reaction Rh(acac)(cod)* → Rh(cod)* + acac* on Rh(211) precovered with 7.9 O per nm², 1.78 nm² cell, acac: acetylacetonate, cod: 1,5-cyclooctadiene by harmonic transition-state theory on optB88-vdW//rev-vdW-DF2 (remark: the same calculation in rev-vdW-DF2 missed its lab check on clean surfaces' barriers; any barrier to entering the layer is left out; only an estimate, as no saddle converged; may be too fast, as any rise to the separated fragments isn't counted) => log10 of the probability of reaction per impinging gas molecule at 300 °C, provided the layer does not block it 0.0
the reaction HCOOH* → COOH* + H* on Ru(0001) precovered with 2.9 CH2CHCH2 per nm², 1.02 nm² cell by harmonic transition-state theory on RPBE//rev-vdW-DF2 (remark: any barrier to entering the layer is left out) => log10 of the probability of reaction per impinging gas molecule at 300 °C, provided the layer does not block it -11.7
reaction Mo((CH3)3CN)2Cl2* → Mo(CH3C(CH2)(CH3)N)((CH3)3CN)Cl2* + H* on Mo(110) precovered with 2.3 (CH3)3CN per nm², lateral cell area: 1.75 nm² by harmonic transition-state theory on r2SCAN+rVV10//rev-vdW-DF2 (remark: the same calculation in rev-vdW-DF2 missed its lab check on clean surfaces' barriers; may be too fast, as any rise to the separated fragments isn't counted) => log10 of the probability of reaction per impinging gas molecule at 300 °C, provided the layer does not block it 0.0
surface reaction NH$_{3}$(ads) → NH$_{2}$(ads) + H(ads) on Cp-covered Ir(211) (1.6 Cp nm⁻²), lateral cell area: 1.82 nm² by harmonic transition-state theory on RPBE//rev-vdW-DF2 (remark: any barrier to entering the layer is left out) => log10 of the probability of reaction per impinging gas molecule at 300 °C, provided the layer does not block it -5.0